| Formula | Case | Theory | Remark | Bader charge on Zn at the site of attack [e] | Bader charge on the leaving O atom [e] | Bader charge of the molecule-derived attacking H [e] | Atoms-in-molecules (AIM) net charge of the transferred hydrogen [e] |
|---|---|---|---|---|---|---|---|
| amorphous Zn2SiO4 | reaction Zn-O + H2 → Zn-H + H-O of one molecule with one Zn-O bond, at one 2.01 Å bond picked for a low product, with the attacked Zn bonded to 5 O, and the leaving O to 1 Si and 2 Zn at angles of 95° and 140° to the bond, in the product | r2SCAN+rVV10 | a learned potential made the glass; other bonds change too; reducing the cations instead may be far more favourable | 1.18 | -1.47 | -0.38 | 0.67 |